Calculated properties

1. trigonal Mg$_{4}$SeTe$_{3}$ [P3m1, No. 156], (11$\bar{2}$0) facet, film thickness 4.5 Å: r²SCAN+rVV10 (remark: doubtful: it includes the strain energy of another functional's geometry) surface energy per unit area 0.40 J m⁻²
2. NaCl-type ScBi, (001) facet, film thickness 11.9 Å: BLYP surface energy per unit area 0.32 J m⁻²
3. trigonal C$_{2}$Si [P3m1, No. 156], (11$\bar{2}$0) facet, film thickness 7.3 Å: WC (remark: doubtful: it includes the strain energy of another functional's geometry) surface energy per unit area 2.58 J m⁻²
4. rock-salt InTe, (001) facet, film thickness 9.4 Å: revPBE surface energy per unit area 0.12 J m⁻²
5. PdCoOSe [R3m], (11-20) surface, 4.8 Å film: MACE-MPA-0 (machine-learned potential) surface energy per unit area 0.47 J m⁻²
6. C54 TiSi2 [Fddd], (010) surface, 10.3 Å film: MACE-MPA-0 (machine-learned potential) surface energy per unit area 2.00 J m⁻²
7. orthorhombic Pb$_{3}$S$_{2}$Se [Immm, No. 71], (010) facet, film thickness 6.0 Å: r²SCAN+rVV10 surface energy per unit area 0.27 J m⁻²
8. orthorhombic ZnSiN2 [Pna21], (100) surface, 7.9 Å film: RPBE (remark: doubtful: it includes the strain energy of another functional's geometry) surface energy per unit area 1.74 J m⁻²
9. tetragonal ZrMoTe$_{8}$ [P422, No. 89], (100) facet, film thickness 13.1 Å: PET-OMat-S (machine-learned potential) surface energy per unit area 0.11 J m⁻²
10. TiMo [Cmmm], (100) surface, 9.4 Å film: r²SCAN (remark: doubtful: it includes the strain energy of another functional's geometry) surface energy per unit area 2.63 J m⁻²
11. tetragonal CuO [P4$_{2}$/mmc, No. 131], (101) facet, film thickness 7.6 Å: PBE+D3(BJ) (remark: doubtful: it includes the strain energy of another functional's geometry) surface energy per unit area 1.03 J m⁻²
12. tetragonal NbP [I4$_{1}$md, No. 109], (110) facet, film thickness 3.5 Å: revPBE (remark: doubtful: it includes the strain energy of another functional's geometry) surface energy per unit area 1.93 J m⁻²
13. wurtzite ZnO [P63mc], (10-10) surface, 11.2 Å film: MACE-MPA-0 (machine-learned potential) surface energy per unit area 0.89 J m⁻²
14. monoclinic NiCu$_{3}$ [C2/m, No. 12], (010) facet, film thickness 3.8 Å: EAM (force field) surface energy per unit area 2.53 J m⁻²
15. rhombohedral MgZnO$_{2}$ [R$\bar{3}$m, No. 166], (10$\bar{1}$0) facet, film thickness 5.3 Å: rigid-ion Morse (force field) surface energy per unit area 2.15 J m⁻²
16. trigonal CaGaAl$_{2}$As [P3m1, No. 156], (11$\bar{2}$0) facet, film thickness 6.3 Å: GGA-PBE surface energy per unit area 0.66 J m⁻²